Relaxed structures from a DFT study of these cases:
- W on Zn's site with added H near the interface of amorphous Al2O3 on amorphous InGaZn4O7
- W on Zn's site near the interface of amorphous Al2O3 on amorphous InGaZn4O7

They can include metastable forms and reference structures, such as a clean host or a free molecule. Learned potentials proposed many of the starting structures, and made any amorphous part.

A periodic cell (Al52Ga11HIn11O155WZn43, charge +2, net moment 1 μB), relaxed in r2SCAN:
274
Lattice="11 0 0 0 11 0 0 0 25.5228" pbc="T T T"
Al 3.639 1.365 0.06
Zn 3.576 4.407 0.059
Zn 0.57 1.352 0.194
O 5.538 3.926 0.176
O 8.562 7.742 0.169
Al 10.692 4.586 0.364
Zn 2.243 6.987 0.403
Zn 10.514 7.915 0.444
Zn 5.098 8.65 0.392
Ga 6.658 0.499 0.526
O 7.005 9.727 0.583
In 7.563 5.812 0.672
O 3.218 8.858 0.797
Zn 8.624 2.321 1.412
O 2.986 5.604 1.449
O 6.017 7.199 1.43
O 3.95 1.896 1.718
O 10.43 1.575 1.819
O 6.88 1.376 2.124
O 7.771 3.993 2.068
O 0.885 7.61 2.095
In 7.749 8.449 2.119
O 10.851 4.475 2.159
In 5.719 3.204 2.259
Zn 4.46 6.533 2.37
Zn 1.352 5.702 2.59
O 8.712 6.611 2.582
Zn 2.371 8.906 2.622
Zn 10.695 10.9 2.744
O 9.545 9.364 2.938
O 1.665 10.689 3.029
Ga 3.05 0.964 3.054
Zn 0.331 2.773 3.172
O 4.878 4.884 3.293
Zn 10.474 7.675 3.506
In 8.959 4.817 3.639
O 3.797 7.917 3.617
O 6.957 9.611 3.627
Zn 6.298 0.639 3.85
O 4.39 10.989 3.836
O 2.149 2.416 3.853
O 5.474 2.53 4.371
Zn 5.276 8.973 4.401
O 1.957 5.451 4.455
In 3.46 3.845 4.618
Ga 8.647 10.03 4.58
O 10.206 3.359 4.727
O 10.285 0.18 4.761
Zn 5.753 5.754 4.787
O 0.926 8.387 4.838
O 9.964 6.312 5.043
Zn 2.6 7.296 5.051
Zn 1.048 10.336 5.075
O 7.67 0.457 5.335
O 7.57 5.016 5.268
O 6.356 7.391 5.502
Zn 4.276 0.491 5.722
In 0.386 4.827 5.756
O 8.908 8.658 5.787
Zn 9.403 1.587 5.862
Ga 8.127 6.874 5.873
O 4.642 4.688 6.069
O 2.402 0.218 6.178
In 6.433 3.262 6.154
O 5.118 9.763 6.187
In 10.747 7.961 6.568
O 1.81 3.572 6.718
Zn 1.445 1.676 6.844
O 3.237 7.74 6.815
Zn 6.664 10.816 6.899
O 5.367 1.479 7.04
O 8.169 2.453 7.122
Zn 5.269 8.111 7.126
O 0.576 6.171 7.428
Zn 2.732 9.591 7.426
O 10.699 1.485 7.573
O 0.743 9.43 7.567
O 8.728 6.893 7.702
Zn 4.674 5.128 7.949
O 6.237 4.046 8.206
Zn 2.336 6.79 8.205
Zn 4.156 1.192 8.534
Zn 9.678 2.866 8.471
O 5.614 6.796 8.453
O 6.819 9.79 8.509
Ga 1.943 3.816 8.572
Zn 0.021 10.855 8.618
Zn 6.923 2.288 8.701
Zn 7.294 5.654 8.766
Zn 10.265 5.742 8.918
O 3.795 10.317 8.889
O 2.595 2.179 9.082
O 3.123 5.116 9.115
In 8.318 8.494 9.081
O 8.797 4.49 9.223
O 0.381 4.034 9.48
O 9.492 10.099 9.694
O 2.379 7.705 9.849
O 5.606 1.45 9.909
O 8.537 2.036 10.041
Zn 5.677 10.317 10.073
O 10.399 7.064 10.329
Zn 5.546 7.403 10.278
O 1.089 10.948 10.265
O 7.542 7.093 10.402
In 2.808 9.62 10.647
Ga 8.499 0.341 10.741
Ga 8.374 3.725 10.902
In 2.012 1.676 11.039
Ga 1.067 7.248 11.011
Zn 3.507 5.196 11.105
O 4.76 8.936 11.191
Ga 5.384 2.555 11.325
O 6.606 3.933 11.309
Zn 0.305 4.422 11.438
Zn 10.737 9.871 11.353
O 7.078 10.512 11.449
O 3.354 0.312 11.842
O 4.95 6.282 11.763
Zn 8.922 6.881 11.824
O 3.762 3.349 11.861
O 9.466 4.841 11.875
O 1.72 5.758 12.01
O 1.183 8.771 12.034
O 9.663 0.252 12.171
O 0.544 2.624 12.165
Zn 6.314 5.293 12.729
O 9.361 8.557 12.777
Zn 4.85 7.952 12.889
O 5.45 1.738 13.05
Zn 7.788 9.669 13.024
Ga 10.055 1.761 13.088
O 8.402 2.558 13.149
Al 4.017 0.578 13.414
H 4.651 4.985 13.561
O 7.854 6.146 13.653
Zn 0.042 8.543 13.701
Zn 8.964 4.542 13.78
Al 2.1 6.134 13.8
O 3.199 7.53 13.889
O 3.038 1.896 14.054
Zn 1.298 2.789 14.111
W 4.398 3.365 14.075
O 6.413 8.476 14.091
O 2.614 4.436 14.271
Ga 7.022 1.979 14.353
O 6.458 3.897 14.362
O 0.525 6.766 14.357
O 4.23 10.089 14.378
O 0.085 1.226 14.459
O 10.572 3.894 14.501
O 7.162 10.892 14.654
O 1.301 9.655 14.791
Al 2.909 8.932 14.939
Al 7.512 7.317 14.986
Al 5.81 9.811 15.314
O 5.233 2.081 15.389
Al 0.34 10.937 15.558
O 8.062 1.851 15.947
O 4.511 4.368 15.886
O 9.698 10.248 15.937
Al 6.273 4.713 15.97
O 8.954 7.571 16.03
Al 8.192 0.132 16.12
O 6.39 6.446 16.061
Al 0.473 6.721 16.111
Al 10.787 3.822 16.195
Al 2.766 4.44 16.244
O 2.18 6.121 16.176
O 1.491 3.214 16.304
O 3.23 8.467 16.612
O 6.606 8.892 16.676
O 5.284 10.911 16.724
O 10.464 5.472 16.823
O 7.756 4.316 16.868
O 0.917 0.496 17.047
Al 9.707 8.825 17.009
Al 4.971 1.6 17.058
O 0.397 8.236 17.052
O 9.986 2.911 17.38
Al 1.627 1.944 17.582
Al 8.119 2.637 17.553
Al 8.859 5.49 17.647
Al 3.354 6.513 17.585
Al 6.375 7.417 17.715
Al 1.961 8.794 17.832
O 7.753 10.979 17.837
O 3.368 1.573 17.862
O 6.189 2.527 18.041
O 3.069 4.723 17.991
Al 6.152 10.168 18.081
O 4.98 6.457 18.323
O 7.761 6.591 18.489
O 2.363 7.327 18.707
O 9.526 9.432 18.678
O 2.277 10.131 18.879
O 1.177 2.893 19.004
O 5.838 8.728 19.037
O 8.789 1.94 19.139
Al 10.258 3.084 19.203
O 9.234 4.62 19.19
Al 8.972 0.162 19.283
Al 3.412 0.439 19.293
O 5.185 0.211 19.364
Al 2.53 4.168 19.59
Al 5.774 3.093 19.668
O 6.463 4.703 20.013
Al 5.184 5.923 20.04
O 3.984 3.061 20.108
O 1.12 5.322 20.081
Al 10.01 8.555 20.106
Al 8.147 5.648 20.18
O 0.73 8.468 20.214
O 10.699 0.293 20.273
Al 1.961 7.015 20.394
O 9.26 7.065 20.452
Al 1.218 10.199 20.457
O 3.574 5.562 20.62
Al 5.008 8.635 20.605
O 7.79 10.776 20.584
O 2.489 0.478 20.822
Al 6.165 0.363 20.949
O 10.559 3.041 21.007
O 3.291 8.349 21.021
O 6.002 2.111 21.124
O 5.85 7.139 21.161
Al 0.562 4.412 21.463
Al 10.783 1.433 21.725
O 9.563 9.218 21.692
O 5.314 9.976 21.669
Al 4.367 2.627 21.852
O 2.184 3.807 22.03
O 8.385 5.569 22.033
O 1.834 6.642 22.171
Al 9.036 7.317 22.205
Al 8.428 10.487 22.265
O 0.959 10.139 22.389
Al 3.295 5.339 22.517
Al 2.392 0.355 22.614
O 9.259 1.131 22.553
O 4.036 1.151 22.768
O 4.74 4.097 22.806
Al 2.986 8.078 22.792
O 6.842 0.349 22.966
O 1.112 1.649 22.974
O 10.781 4.851 22.996
O 7.629 7.973 22.986
Al 5.986 7.222 23.081
O 4.225 6.831 23.159
O 10.446 7.511 23.293
O 7.562 3.394 23.401
Al 8.955 4.603 23.363
Al 10.628 9.335 23.397
Al 5.079 10.56 23.407
O 3.269 9.864 23.509
Al 7.914 1.679 23.559
Al 0.822 6.368 23.692
Al 1.682 3.284 23.787
O 8.964 9.958 23.933
Al 6.054 4.235 24.006
O 2.297 5.099 24.102
O 5.757 8.87 24.102
O 6.565 5.894 24.198
O 1.947 7.88 24.253
Al 7.702 8.886 24.567
O 3.075 2.749 24.744
Al 2.129 9.59 25.035
O 5.062 0.417 25.102
O 0.435 3.185 25.124
O 9.079 4.726 25.148
O 0.306 9.556 25.111
O 8.017 1.481 25.28
O 2.192 0.341 25.52
O 0.347 6.157 25.452

A periodic cell (Al52Ga11HIn11O155WZn43, charge +2, net moment 1 μB), relaxed in r2SCAN:
274
Lattice="11 0 0 0 11 0 0 0 25.5228" pbc="T T T"
O 2.19 0.342 0.008
Zn 3.579 4.414 0.048
Al 3.636 1.369 0.062
Zn 0.57 1.357 0.201
O 5.543 3.939 0.175
O 8.558 7.741 0.173
Al 10.691 4.59 0.357
Zn 2.25 6.983 0.396
Zn 10.515 7.913 0.427
Zn 5.098 8.651 0.385
Ga 6.662 0.502 0.519
O 7.006 9.729 0.59
In 7.555 5.811 0.655
O 3.219 8.855 0.801
Zn 8.629 2.329 1.413
O 6.021 7.197 1.431
O 2.989 5.602 1.454
O 3.944 1.905 1.723
O 10.43 1.576 1.833
O 6.881 1.382 2.123
O 7.767 4.001 2.071
O 0.882 7.611 2.088
In 7.749 8.45 2.123
O 10.846 4.48 2.156
In 5.714 3.204 2.26
Zn 4.463 6.531 2.369
Zn 1.348 5.709 2.586
O 8.732 6.626 2.6
Zn 2.363 8.901 2.628
Zn 10.703 10.906 2.774
O 9.538 9.374 2.96
O 1.666 10.686 3.048
Ga 3.046 0.96 3.055
Zn 0.332 2.787 3.173
O 4.89 4.885 3.305
Zn 10.468 7.671 3.494
In 8.953 4.824 3.644
O 3.793 7.905 3.625
O 6.952 9.588 3.652
Zn 6.318 0.615 3.828
O 4.405 10.978 3.808
O 2.147 2.418 3.862
O 5.452 2.508 4.39
Zn 5.248 8.983 4.411
O 1.941 5.453 4.459
In 3.453 3.861 4.61
Ga 8.651 10.015 4.603
O 10.205 3.372 4.732
O 10.287 0.175 4.788
Zn 5.75 5.769 4.806
O 0.931 8.373 4.822
O 9.95 6.321 5.074
Zn 2.606 7.286 5.066
Zn 1.049 10.325 5.13
O 7.66 0.439 5.346
O 7.563 5.015 5.278
O 6.363 7.399 5.537
Zn 4.324 0.568 5.672
In 0.37 4.851 5.777
O 8.909 8.661 5.837
Zn 9.398 1.595 5.858
Ga 8.132 6.87 5.912
O 2.45 0.283 6.139
O 4.636 4.687 6.073
In 6.432 3.266 6.157
O 5.032 9.763 6.204
In 10.765 7.973 6.564
O 1.8 3.614 6.732
Zn 1.45 1.72 6.771
O 3.247 7.711 6.837
Zn 6.645 10.772 6.89
O 5.401 1.463 7.062
O 8.173 2.456 7.125
Zn 5.315 8.111 7.16
Zn 2.848 9.621 7.325
O 0.809 9.501 7.44
O 10.722 1.526 7.549
O 0.538 6.197 7.478
O 8.697 6.863 7.751
Zn 4.647 5.115 7.956
O 6.207 4.014 8.215
Zn 2.311 6.828 8.241
Zn 4.153 1.198 8.527
Zn 9.675 2.868 8.471
O 5.609 6.762 8.477
O 6.799 9.672 8.458
Zn 0.059 10.873 8.533
Ga 1.924 3.833 8.587
Zn 6.911 2.255 8.69
Zn 7.271 5.618 8.772
O 3.818 10.31 8.878
Zn 10.225 5.753 8.979
O 2.63 2.219 9.092
O 3.092 5.154 9.121
O 8.773 4.46 9.246
In 8.322 8.45 9.158
O 0.368 4.052 9.507
O 9.533 10.098 9.634
O 5.62 1.387 9.916
O 2.196 7.747 9.887
O 8.549 1.98 10.048
Zn 5.654 10.248 10.016
O 1.153 10.995 10.184
Zn 5.532 7.356 10.302
O 10.255 7.068 10.447
O 7.507 7.076 10.481
In 2.811 9.608 10.611
Ga 8.494 0.278 10.712
Ga 8.356 3.667 10.91
In 2.078 1.712 11.058
Zn 3.44 5.175 11.114
Ga 0.948 7.239 11.099
O 4.722 8.892 11.181
Zn 10.855 10.011 11.234
Ga 5.361 2.503 11.321
O 6.583 3.874 11.296
O 7.113 10.335 11.346
Zn 0.282 4.351 11.486
O 3.714 3.297 11.801
O 4.891 6.242 11.764
O 3.313 0.248 11.861
O 9.448 4.751 11.901
O 1.659 5.738 12.033
Zn 8.809 6.792 11.955
O 0.489 2.515 12.149
O 0.961 8.764 12.116
O 9.59 0.068 12.214
Zn 6.24 5.216 12.712
Zn 4.819 7.91 12.905
O 5.409 1.69 13.042
Zn 7.681 9.671 13.043
Ga 10.019 1.63 13.076
O 8.373 2.436 13.138
Al 3.98 0.544 13.43
H 4.637 4.934 13.537
O 8.961 8.261 13.5
O 7.793 5.972 13.63
Zn 8.916 4.382 13.794
Al 2.059 6.115 13.841
Zn 10.874 8.516 13.774
O 3.133 7.531 13.852
O 2.989 1.882 14.004
Zn 1.24 2.73 14.129
W 4.365 3.328 14.084
O 6.322 8.445 14.105
O 2.603 4.407 14.253
Ga 6.98 1.916 14.378
O 6.433 3.811 14.359
O 0.478 6.742 14.38
O 4.178 10.076 14.405
O 0.031 1.152 14.47
O 10.569 3.848 14.508
O 7.107 10.88 14.655
Al 7.696 7.351 14.821
O 1.234 9.61 14.812
Al 2.854 8.915 14.928
Al 5.769 9.77 15.33
O 5.147 2.032 15.387
Al 0.282 10.881 15.595
O 4.53 4.391 15.851
Al 6.307 4.772 15.905
O 8.02 1.805 15.964
O 6.479 6.505 15.977
O 9.635 10.162 15.963
O 2.203 6.112 16.123
Al 0.48 6.699 16.136
Al 8.13 0.073 16.16
Al 10.799 3.792 16.206
Al 2.777 4.422 16.234
O 8.989 7.351 16.235
O 1.51 3.179 16.288
O 3.223 8.453 16.596
O 6.703 8.949 16.68
O 5.273 10.893 16.743
O 7.801 4.35 16.79
O 10.553 5.413 16.859
O 0.893 0.467 17.059
Al 4.962 1.589 17.076
O 0.403 8.22 17.08
Al 9.696 8.764 17.071
O 10.001 2.839 17.356
Al 8.127 2.674 17.534
Al 8.859 5.641 17.52
Al 3.366 6.524 17.546
Al 1.607 1.923 17.585
Al 6.396 7.426 17.645
Al 1.969 8.794 17.84
O 7.74 0.005 17.889
O 3.353 1.564 17.867
O 6.181 2.552 18.021
O 3.069 4.731 17.967
Al 6.155 10.18 18.106
O 5.001 6.448 18.25
O 7.722 6.606 18.508
O 2.389 7.322 18.696
O 9.519 9.444 18.7
O 2.291 10.132 18.883
O 1.173 2.909 18.989
O 5.787 8.726 19.005
O 9.236 4.661 19.089
O 8.771 1.983 19.152
Al 10.245 3.127 19.174
Al 8.967 0.198 19.296
Al 3.416 0.446 19.3
O 5.189 0.232 19.374
Al 2.535 4.175 19.566
Al 5.78 3.103 19.659
O 6.466 4.709 19.998
Al 5.203 5.944 19.99
O 3.983 3.067 20.095
O 1.135 5.33 20.072
Al 8.162 5.653 20.119
Al 10.02 8.567 20.118
O 0.741 8.474 20.202
O 10.7 0.306 20.277
Al 1.979 7.017 20.384
O 9.276 7.071 20.44
Al 1.223 10.204 20.459
O 3.593 5.579 20.596
Al 5.001 8.647 20.594
O 7.793 10.79 20.6
O 2.487 0.488 20.823
Al 6.169 0.379 20.96
O 10.55 3.07 20.988
O 3.286 8.364 21.019
O 5.999 2.126 21.125
O 5.847 7.154 21.142
Al 0.574 4.423 21.452
Al 10.775 1.462 21.71
O 9.573 9.227 21.701
O 5.317 9.984 21.668
Al 4.359 2.637 21.842
O 2.195 3.813 22.025
O 8.398 5.559 22.003
O 1.842 6.644 22.163
Al 9.037 7.303 22.193
Al 8.435 10.495 22.271
O 0.973 10.13 22.39
Al 3.307 5.348 22.501
Al 2.389 0.363 22.612
O 9.263 1.143 22.557
O 4.034 1.16 22.765
O 4.738 4.103 22.803
Al 2.986 8.087 22.787
O 6.841 0.36 22.973
O 1.107 1.659 22.962
O 10.794 4.847 22.994
O 7.636 7.968 22.98
Al 5.989 7.227 23.059
O 4.229 6.842 23.15
Al 8.961 4.605 23.344
O 10.447 7.506 23.288
O 7.563 3.401 23.4
Al 10.63 9.333 23.389
Al 5.079 10.568 23.406
O 3.274 9.871 23.516
Al 7.915 1.688 23.559
Al 0.829 6.368 23.685
Al 1.681 3.292 23.78
O 8.963 9.96 23.937
Al 6.054 4.24 23.996
O 2.306 5.105 24.097
O 5.768 8.876 24.1
O 6.564 5.899 24.185
O 1.951 7.881 24.25
Al 7.701 8.883 24.562
O 3.07 2.751 24.746
Al 2.13 9.591 25.035
O 5.061 0.423 25.105
O 0.436 3.186 25.125
O 9.081 4.733 25.136
O 0.306 9.554 25.106
O 8.02 1.489 25.283
O 0.353 6.157 25.448

A periodic cell (Al52Ga11HIn11O155WZn43, charge +4, net moment 1 μB), relaxed in r2SCAN:
274
Lattice="11 0 0 0 11 0 0 0 25.5228" pbc="T T T"
O 2.16 0.307 0.042
Zn 3.552 4.391 0.037
Al 3.591 1.342 0.088
Zn 0.533 1.313 0.183
O 5.51 3.903 0.175
O 8.539 7.726 0.195
Al 10.684 4.56 0.376
Zn 2.245 6.955 0.394
Zn 10.503 7.883 0.368
Zn 5.094 8.63 0.392
Ga 6.638 0.493 0.511
In 7.532 5.802 0.641
O 6.994 9.722 0.601
O 3.22 8.832 0.8
Zn 8.585 2.339 1.402
O 2.986 5.577 1.458
O 6.014 7.178 1.471
O 10.393 1.581 1.831
O 3.863 1.889 1.762
O 6.827 1.378 2.12
O 7.723 4.011 2.08
O 0.895 7.583 2.086
In 7.732 8.446 2.131
In 5.653 3.196 2.229
O 10.84 4.462 2.187
Zn 4.445 6.504 2.385
Zn 1.36 5.688 2.596
Zn 2.364 8.886 2.597
O 8.751 6.645 2.653
Zn 10.64 10.898 2.725
O 9.5 9.377 2.976
O 1.618 10.659 3.026
Ga 3.004 0.934 3.098
Zn 0.305 2.754 3.174
O 4.813 4.85 3.358
Zn 10.435 7.653 3.424
In 8.943 4.812 3.636
O 3.773 7.887 3.64
O 6.926 9.603 3.666
Zn 6.221 0.56 3.79
O 4.322 10.931 3.89
O 2.073 2.331 4.018
O 5.343 2.449 4.311
Zn 5.246 8.932 4.415
O 1.948 5.412 4.491
Ga 8.609 10.044 4.611
In 3.433 3.808 4.699
O 10.251 0.178 4.78
O 10.188 3.344 4.762
Zn 5.734 5.702 4.803
O 0.866 8.326 4.802
Zn 1.011 10.263 4.992
O 9.889 6.29 5.131
Zn 2.558 7.287 5.051
O 7.527 4.944 5.253
O 7.619 0.514 5.362
O 6.295 7.325 5.56
Zn 4.209 0.404 5.796
Zn 9.334 1.632 5.831
In 0.365 4.819 5.784
Ga 8.075 6.848 5.9
O 8.804 8.688 5.862
In 6.427 3.096 5.955
O 2.31 0.155 6.169
O 4.77 4.517 6.182
O 5.151 9.726 6.209
Zn 1.286 1.716 6.4
In 10.675 7.914 6.505
O 1.843 3.539 6.711
O 3.167 7.719 6.843
Zn 6.618 10.807 6.933
O 5.319 1.491 7.103
O 8.064 2.593 7.137
Zn 5.154 8.062 7.134
O 0.542 6.165 7.441
O 10.652 1.549 7.451
Zn 2.583 9.585 7.458
O 0.644 9.314 7.586
O 8.654 6.914 7.741
Zn 4.659 5.095 7.992
Zn 2.256 6.785 8.242
Zn 9.654 2.928 8.444
Zn 10.945 10.877 8.418
O 5.581 6.793 8.523
Zn 6.856 2.194 8.619
Ga 1.942 3.671 8.58
Zn 4.106 1.113 8.656
O 6.793 9.979 8.661
O 3.8 10.22 8.81
Zn 10.227 5.778 8.888
In 8.296 8.621 8.94
O 5.888 3.992 9.034
Zn 7.225 5.733 8.959
O 3.033 5.086 9.081
O 8.732 4.588 9.225
O 2.688 2.217 9.372
O 0.313 3.939 9.386
O 9.457 10.201 9.635
O 5.586 1.499 10.018
O 8.497 2.14 9.958
O 2.604 7.526 10.017
O 1.172 10.715 9.954
O 10.524 7.122 10.27
Zn 5.582 7.61 10.288
O 7.567 7.28 10.422
Zn 5.903 10.557 10.357
In 2.926 9.603 10.608
Ga 5.47 3.218 10.686
Ga 8.722 0.532 10.805
Ga 8.49 3.768 10.935
Zn 3.432 5.708 10.934
In 1.606 1.41 11.002
Ga 1.121 7.288 11.102
Zn 10.759 9.849 11.17
Zn 0.476 4.432 11.292
O 4.912 9.117 11.308
O 6.832 4.074 11.576
O 10.312 0.752 11.716
Zn 9.072 7.043 11.663
O 7.322 10.836 11.716
O 9.659 4.892 11.807
O 4.987 6.397 11.793
O 3.181 0.306 11.898
O 1.262 8.867 11.992
O 4.226 3.54 12.066
O 1.742 5.775 12.07
O 0.862 2.825 12.28
O 9.501 8.811 12.529
Zn 6.572 5.7 12.573
O 8.425 2.374 12.944
Zn 4.74 7.987 12.974
Zn 7.756 9.467 12.966
Ga 10.222 2.051 13.111
Al 4.003 0.427 13.4
O 5.495 1.532 13.53
O 8.101 6.377 13.567
Zn 0.097 8.7 13.624
Zn 9.719 5.313 13.723
W 4.369 3.187 13.88
Al 1.974 6.103 13.95
O 3.048 7.525 13.863
Ga 7.289 1.454 13.99
H 6.941 3.981 14.076
O 0.179 6.752 14.085
O 6.422 8.41 14.086
O 3.142 1.762 14.2
Zn 1.435 2.717 14.233
O 2.848 4.432 14.223
O 6.1 4.441 14.247
O 0.18 1.152 14.345
O 10.501 3.725 14.39
O 4.228 9.956 14.383
O 7.325 10.669 14.634
O 1.292 9.62 14.862
Al 7.649 7.379 14.998
Al 2.876 8.849 15.009
Al 5.821 9.793 15.303
Al 0.376 10.98 15.572
O 7.825 1.815 15.814
O 4.766 3.096 15.846
O 1.672 5.981 15.805
O 9.194 7.792 15.826
Al 0.052 6.805 15.936
O 9.746 10.382 16.033
Al 10.73 3.824 16.121
Al 5.941 4.913 16.096
O 4.308 5.635 16.062
Al 8.182 0.136 16.166
O 1.486 3.284 16.217
Al 2.789 4.598 16.158
O 6.76 6.498 16.189
O 5.373 0.139 16.553
O 10.103 5.446 16.562
O 3.243 8.325 16.633
O 6.548 8.956 16.698
O 7.441 4.229 16.905
O 0.95 0.594 17.02
Al 4.913 1.777 17.079
O 0.395 8.178 17.073
Al 9.797 8.935 17.053
O 9.851 2.911 17.255
Al 1.656 2.034 17.531
Al 7.984 2.58 17.506
Al 3.638 6.498 17.525
Al 8.635 5.35 17.604
Al 6.486 7.488 17.823
O 7.735 0.002 17.851
O 3.343 1.576 17.877
O 3.031 4.73 17.915
Al 1.959 8.617 17.895
Al 6.096 10.261 18.045
O 6.175 2.434 18.153
O 5.151 6.461 18.445
O 7.864 6.629 18.541
O 2.504 7.177 18.681
O 9.493 9.419 18.713
O 2.266 10.065 18.809
O 1.114 2.952 18.915
O 5.889 8.799 19.048
O 8.789 1.914 19.089
Al 10.22 3.057 19.136
O 9.2 4.57 19.13
Al 3.36 0.392 19.246
O 5.127 0.19 19.331
Al 8.961 0.152 19.315
Al 2.525 4.195 19.522
Al 5.773 3.099 19.734
O 3.965 3.103 20.083
O 6.511 4.687 20.077
O 1.145 5.295 20.087
Al 5.237 5.91 20.138
O 0.762 8.421 20.095
Al 10.028 8.496 20.107
Al 8.217 5.615 20.203
O 10.682 0.263 20.265
Al 2.034 6.955 20.375
Al 1.206 10.16 20.413
O 9.357 6.987 20.506
O 3.593 5.569 20.639
Al 5.016 8.642 20.601
O 7.759 10.783 20.596
O 2.456 0.45 20.776
Al 6.122 0.357 20.931
O 10.556 3.017 20.956
O 3.295 8.336 21.006
O 5.926 2.086 21.161
O 5.872 7.172 21.2
Al 0.581 4.359 21.447
Al 10.753 1.42 21.701
O 9.555 9.187 21.681
O 5.282 9.987 21.672
Al 4.255 2.635 21.85
O 2.208 3.748 22.045
O 8.385 5.54 22.063
O 1.833 6.63 22.164
Al 9.038 7.283 22.235
O 0.968 10.066 22.344
Al 8.407 10.464 22.265
O 9.237 1.115 22.541
Al 3.295 5.331 22.529
Al 2.363 0.317 22.58
O 3.976 1.14 22.763
O 4.721 4.088 22.81
Al 2.97 8.071 22.783
O 6.825 0.323 23.003
O 1.076 1.605 22.961
O 10.798 4.794 22.99
O 7.635 7.946 23.019
Al 5.975 7.227 23.103
O 4.215 6.828 23.167
O 10.442 7.487 23.322
O 7.555 3.373 23.414
Al 8.969 4.558 23.37
Al 10.626 9.315 23.378
Al 5.054 10.57 23.411
O 3.251 9.851 23.515
Al 7.898 1.655 23.561
Al 0.826 6.337 23.686
Al 1.652 3.249 23.79
O 8.965 9.941 23.929
Al 6.04 4.211 23.996
O 2.284 5.078 24.101
O 5.753 8.869 24.112
O 6.53 5.877 24.216
O 1.94 7.856 24.258
Al 7.696 8.884 24.575
O 3.038 2.721 24.762
Al 2.122 9.568 25.036
O 5.027 0.417 25.12
O 0.409 3.152 25.135
O 0.296 9.542 25.096
O 9.071 4.706 25.162
O 8.012 1.467 25.289
O 0.345 6.122 25.455
